Calculated properties

## gaseous Mo(vtms)(CO)5⁻, doublet, in loosely held pieces, anion of: pentacarbonyl(vinyltrimethylsilane)molybdenum
ωB97X-D3(BJ) results
Hirshfeld atomic charge of Mo: 0.15 e
Mo Hirshfeld spin population: 0.27